CsK2Au3Sb2 in R-3m was studied in r2SCAN+rVV10, where its theoretical band gap equals 1.10 eV.
Within DFT-r2SCAN, AgAlTeSe in No. 24 is found to have a density of 5.14 g/cm³, an energy above competing phases of 16 meV/atom and a cohesive energy of 3.39 eV/atom.
Within DFT-r2SCAN, Sc2S3 (scandium sesquisulfide) in No. 70 is found to have a shear modulus of 42 GPa and a Young's modulus of 102 GPa.
Tl2LaBr5 (thallium lanthanum bromide) in No. 62 was studied in DD-r2SCANH with spin-orbit coupling, where its excess of the least direct gap over the band gap by DD-r2SCANH equals 0.00 eV.
Within DFT-HSE06, RbYO2 (rubidium yttrium oxide) in No. 166 is found to have a theoretical least direct gap of 5.34 eV.
Within r2SCAN+rVV10, Ag2I3Cl in No. 2 is found to have a theoretical band gap of 1.10 eV.
Within DFT-r2SCAN, a (11-28)-oriented surface of Eu2ZnGe3 (europium zinc germanide) in No. 194 is found to have a work function of 3.52 eV.
Within HSEsol, GaAl3Sb4 (gallium aluminum antimonide) in No. 215 is found to have a theoretical band gap of 1.09 eV.
Cu2CdGeTe3S in No. 8 was studied in DFT-HSE06, where its formation energy equals -0.34 eV per atom.
SrAl4O7 in C2/c was studied in DFT-HSE06, where its theoretical band gap equals 5.55 eV. As measured, SrAl4O7 (C2/c) has an optical gap of 5.11 eV (powder, doped with 15% Dy3+, combustion synthesis, UV absorption).
orthorhombic MnNiSi was studied in DFT-r2SCAN, where its formation energy equals -0.53 eV per atom.
A (10-11)-oriented surface of TmPt2B (thulium platinum boride) in No. 180 was studied in DFT-r2SCAN, where its work function equals 3.30 eV.
Within DFT-r2SCAN, a (01-15)-oriented surface of MgZrO3 (magnesium zirconate) in No. 148 is found to have a surface energy of 1.27 J/m².
Ru2O5 (ruthenium oxide) in No. 15 was studied in DFT-r2SCAN, where its shear modulus equals 97 GPa and its Young's modulus equals 245 GPa.
Within DFT-r2SCAN, MgGa2HfN4 in I-42m is found to have a theoretical band gap of 2.69 eV.
Within DFT-r2SCAN, Li2Mg3Cl8 (lithium magnesium chloride) in No. 166 is found to have a shear modulus of 13 GPa and a Young's modulus of 33 GPa.